Calculated properties

silver tetracyanoborate (space group P-43m), rhenium-for-silver substitution (ReAg), site fraction 1/4; PBEsol+SOC; net μ_spin per cell: 2.091 μB; largest local magnetic moment (spin contribution): 0.960 μB; maximum on-site orbital magnetic moment (absolute value): 0.393 μB
GeMn2Se4 (space group I-42m), (101) facet, film thickness 10.1 Å; DFT (LDA) (remark: not the ground state; doubtful: it includes the strain energy of another functional's geometry); E_surf: 0.5 J/m²